We ran HSE06 + one-dimensional multiphonon theory on an Al substitutional neighboring a Pt substitutional in diamond cubic Si in Fd-3m (net magnetization 1 μB (q = 0), 0 μB (q = -1)) (remark: the spin is unsure; from an extrapolated curve; other routes probably dominate; such values missed their lab check badly, and real capture can be far faster) and found that its direct MPE electron capture cross section at 300 K (initial charge 0) is 6.8e-18 cm², its direct MPE electron capture cross section at 150 K (initial charge 0) is 2.1e-19 cm², its direct MPE electron capture cross section at 450 K (initial charge 0) is 3e-17 cm², its direct multiphonon electron capture coefficient at 300 K for the defect in charge state 0 is 1.4e-10 cm³/s and its apparent activation energy for thermally activated electron capture, from σn(T) near 300 K, capture at charge 0 is 0.11 eV. We ran HSE06 + one-dimensional multiphonon theory on C on Al's site in wurtzite AlN in P63mc (net spin 1 μB at charge -2 and 0 μB at charge -3, in a metastable form at charge -2) (remark: one charge is never the lowest (negative U); such values missed their lab check badly, and real capture can be far faster) and found that its direct MPE electron capture cross section at 300 K (initial charge -2) is 1.1e-20 cm², its direct MPE electron capture cross section at 150 K (initial charge -2) is 8.1e-22 cm², its direct MPE electron capture cross section at 450 K (initial charge -2) is 3.6e-20 cm², its direct multiphonon electron capture coefficient at 300 K for the defect in charge state -2 is 2.4e-13 cm³/s and its apparent activation energy for thermally activated electron capture, from σn(T) near 300 K, capture at charge -2 is 0.08 eV.